First-principles data

According to r²SCAN, V2In (P4/nmm) has a magnetic moment of 0.00 μ_B/atom.
According to r2SCAN+U, In11VMo12O48 (Cmmm) (remark: the magnetic order is undecided) has a magnetic moment of 0.19 μ_B/atom.
At the r²SCAN level, Sc3Zr4N8 (C2/m) shows a magnetic moment of 0.00 μ_B/atom.
At the r²SCAN level, Nb₃AlN (Cmcm, no. 63) shows a magnetic moment of 0.00 μ_B/atom.
According to r2SCAN+rVV10, Pd5Se4 (P21/c) has a magnetic moment of 0.00 μ_B/atom.
At the r²SCAN level, RbCdGe (P2₁/c, no. 14) shows a magnetic moment of 0.00 μ_B/atom.
At the r²SCAN level, Zr₂GaSb₃ (P4̄m2, no. 115) shows a magnetic moment of 0.00 μ_B/atom.
According to r²SCAN, Ag8Hg3FeGe4O16 (Imm2) (remark: the magnetic order is undecided) has a magnetic moment of 0.14 μ_B/atom.
At the r2SCAN+rVV10 level, Mg4HgS5 (Cmc21) shows a magnetic moment of 0.00 μ_B/atom.
According to r²SCAN, LiCuSnO₄ (C2/m, no. 12) has a magnetic moment of 0.00 μ_B/atom.
According to r2SCAN+rVV10, Ta3In (P4/mmm) has a magnetic moment of 0.00 μ_B/atom.
According to r²SCAN, half-Heusler MgPtSb (F4̄3m, no. 216) has a magnetic moment of 0.00 μ_B/atom.
According to rev-vdW-DF2, BiSe₂ (bismuth diselenide) (C2/m, no. 12) has a magnetic moment of 0.00 μ_B/atom.
According to r²SCAN, Li₅Cu₂Ni₃O₁₀ (P1̄, no. 2) has a magnetic moment of 0.00 μ_B/atom.
At the r2SCAN+rVV10 level, Ba₇Bi₃O₂ (I4/mmm, no. 139) shows a magnetic moment of 0.00 μ_B/atom.
According to r²SCAN, Sr₆VO₈ (Fm3̄m, no. 225) (remark: the magnetic order is undecided) has a magnetic moment of 0.00 μ_B/atom.
According to r²SCAN, Sc₄ZrN₅ (I4/mmm, no. 139) has a magnetic moment of 0.00 μ_B/atom.
According to r2SCAN+U, Mg₃₀CoMnO₃₂ (P4/mmm, no. 123) (remark: the magnetic order is undecided) has a magnetic moment of 0.03 μ_B/atom.
According to GGA-PBEsol, Ti4BN2 (Cmcm) has a magnetic moment of 0.00 μ_B/atom.
At the r²SCAN level, MnPd₃ (P4/mmm, no. 123) shows a magnetic moment of 0.00 μ_B/atom.
According to r²SCAN, FeRh₆Al₃ (P2₁/m, no. 11) (remark: the magnetic order is undecided) has a magnetic moment of 0.00 μ_B/atom.
According to r²SCAN, HoMgGe (P6̄2m, no. 189) (remark: 4f moments left out) has a magnetic moment of 0.29 μ_B/atom.
At the r²SCAN level, ZrReFe (Amm2, no. 38) shows a magnetic moment of 0.00 μ_B/atom.
According to r2SCAN+rVV10, Ag₃SnTe₃ (P2₁/c, no. 14) has a magnetic moment of 0.00 μ_B/atom.